[PBE] Ge2 Pb5 Si5 (Pmm2), at the lattice parameters of Sn5Ge2Si5: average DOS within approximately ±0.4 eV of the Fermi level = 0.159 states/eV per atom
[LDA] Au1 Ga1 S2 (P-6m2), at the lattice parameters of AuGaSe2: average DOS within approximately ±0.4 eV of the Fermi level = 0.594 states/eV per atom
[r²SCAN] ZrTi3Nb2N6 (P4/mmm), +3% uniaxial strain along [100]: average DOS within approximately ±0.4 eV of the Fermi level = 0.445 states/eV per atom, E_strained − E_unstrained = 11.17 meV atom⁻¹, uniaxial stress (tension positive) = 11.37 GPa
[r²SCAN] Mg1 O8 Ti4 (R-3m): average DOS within approximately ±0.4 eV of the Fermi level = 0.330 states/eV per atom